{"compound": "CS₂SeY₄", "space_group": "P2/m, No. 10", "method": "r²SCAN+SOC", "remark": "doubtful: it includes the strain energy of another functional's geometry", "ΔH_f [eV per atom]": -1.9}
{"compound": "Ti3VO6", "space_group": "R3", "method": "GGA-PBEsol", "ΔH_f [eV per atom]": -2.9}
{"compound": "BPt₂", "space_group": "P6₃/mmc, No. 194", "method": "PET-OMat-S (machine-learned potential)", "ΔH_f [eV per atom]": -0.2}
{"compound": "CdAt2", "space_group": "R-3m", "method": "r²SCAN+D3(BJ)", "ΔH_f [eV per atom]": -0.8}
{"compound": "Mo₂ReS₈W", "space_group": "Cm, No. 8", "method": "r²SCAN+D3(BJ)", "ΔH_f [eV per atom]": -0.9}
{"compound": "Cs2Rb2AgAuP2", "space_group": "C2", "method": "HSE", "ΔH_f [eV per atom]": -0.4}
{"compound": "I₂MgS₂Sr₂", "space_group": "I4/mmm, No. 139", "method": "HSE", "ΔH_f [eV per atom]": -1.9}
{"compound": "Li4Ba2AsP3", "space_group": "Amm2", "method": "HSE", "ΔH_f [eV per atom]": -1.0}
{"compound": "Sr3SiO", "space_group": "Pnma", "method": "r²SCAN", "ΔH_f [eV per atom]": -1.5}
{"compound": "Li3WO3F3", "space_group": "R3", "method": "GGA-PBEsol", "ΔH_f [eV per atom]": -2.6}
{"compound": "CaO₆SrTi₂", "space_group": "I-42m, No. 121", "method": "DFT-LDA", "remark": "doubtful: it includes the strain energy of another functional's geometry", "ΔH_f [eV per atom]": -3.6}
{"compound": "AgBa₂O₃", "space_group": "Immm, No. 71", "method": "r²SCAN", "ΔH_f [eV per atom]": -2.0}
{"compound": "AgCuPt₁₀", "space_group": "Cm, No. 8", "method": "TM", "remark": "doubtful: it includes the strain energy of another functional's geometry", "ΔH_f [eV per atom]": 0.0}
{"compound": "IrSeSn", "space_group": "P2₁/c, No. 14", "method": "LAK", "remark": "doubtful: it includes the strain energy of another functional's geometry", "ΔH_f [eV per atom]": -0.4}
{"compound": "Li₂N₂Ti", "space_group": "P-3m1, No. 164", "method": "rev-vdW-DF2", "remark": "doubtful: it includes the strain energy of another functional's geometry", "ΔH_f [eV per atom]": -1.2}
{"compound": "MgRh₂W", "space_group": "P4/mmm, No. 123", "method": "DFT-LDA", "ΔH_f [eV per atom]": -0.3}
{"compound": "Al₄Co₅NiTa₂", "space_group": "I4/mmm, No. 139", "method": "r²SCAN", "ΔH_f [eV per atom]": -0.4}
{"compound": "ordered InSe₀.₇₅S₀.₂₅", "system": "2D slab", "method": "PET-OMAD-S (machine-learned potential)", "ΔH_f [eV per atom]": -0.5}
{"compound": "OsRu₃Si₂Ti₂", "space_group": "Pn-3m, No. 224", "method": "r²SCAN", "ΔH_f [eV per atom]": -0.9}
{"compound": "ordered Sn₀.₅Ge₀.₅Se", "space_group": "P2₁/m, No. 11", "method": "HSE", "remark": "doubtful: it includes the strain energy of another functional's geometry", "ΔH_f [eV per atom]": -0.3}
{"compound": "ZrPtPdIn", "space_group": "F-43m", "method": "PET-OMAD-S (machine-learned potential)", "ΔH_f [eV per atom]": -0.8}
{"compound": "Hf5C4N", "space_group": "Immm", "method": "HSE", "remark": "doubtful: it includes the strain energy of another functional's geometry", "ΔH_f [eV per atom]": -1.3}
{"compound": "CeS₈Sn₃", "space_group": "Pm-3m, No. 221", "method": "DFT-LDA", "remark": "doubtful: it includes the strain energy of another functional's geometry", "ΔH_f [eV per atom]": -0.5}
{"compound": "AlIn₂Sb₃", "space_group": "Cm, No. 8", "method": "r²SCAN", "remark": "doubtful: it includes the strain energy of another functional's geometry", "ΔH_f [eV per atom]": 0.0}